PBE predicts that the (010) surface of TaWGeSi3 [Amm2] (6.9 Å film) (remark: doubtful: it includes the strain energy of another functional's geometry) has a surface energy of 2.1 J/m².

PBEsol predicts that a neutral Cu antisite on the Al site (Cu_Al) in tetragonal AlCu [No. 123] (periodic cell with 32 atoms) has a mean outward shift of the defect site's first shell of neighbours of -0.027 Å and a largest shift of a host atom of 0.094 Å.

PBEsol+D3(BJ) predicts that the (101̄0) facet of rhombohedral CdAl [No. 166] (5.1 Å slab) has a work function of 4.0 eV.

PBEsol predicts that the (110) facet of cubic Au [No. 229] (6.9 Å slab) has a surface energy of 1.1 J/m². In the lab, Au (Fm-3m) shows a mean surface energy of 1.4 J/m² (solid-vapor).